Calculated properties

- Pd3Te2 [Cmcm, #63], (110) surface plane: DFT (r2SCAN) vacuum work function 4.81 eV
- O9Ta3Y [P21/m, #11]: G0W0 from r2SCAN, with spin-orbit coupling where it matters, averaged at 300 K, over all directions average electron effective mass me* from G0W0 1.23 m_e
- La5Sn3 [P63/mcm, #193]: r2SCAN+rVV10 formation energy -0.84 eV per atom
- V2Mo2O11 [R-3m]: hybrid DFT (HSE06) computed direct gap Eg^dir 1.76 eV
- GaLa3O6 [Cmc21, #36]: DFT (r2SCAN) hydrostatic piezoelectric coefficient dh 1.94 pC/N, minimum principal piezoelectric strain coefficient for a field along the polar axis -0.9 pC/N, maximum shear piezoelectric coefficient 4.9 pC/N, k²_max (thickness-shear mode) 0.6 %
- ordered Ge0.25Si0.75O2 [P3221, #154], (01-11) surface plane: DFT (r2SCAN) surface energy 1.58 J/m^2
- Co4NdTh [R3m, #160]: DFT (r2SCAN) (remark: 4f moments left out) maximum local moment m_max 1.59 Bohr magnetons, abs((N_↑ − N_↓)/(N_↑ + N_↓)) at EF 0.00 %, energy of the lowest non-ferromagnetic order relative to the ferromagnetic state -7 meV per magnetic atom
- ordered Sr0.5Ca0.5O [P4/mmm, #123]: hybrid DFT (HSE06) computed direct gap Eg^dir 4.94 eV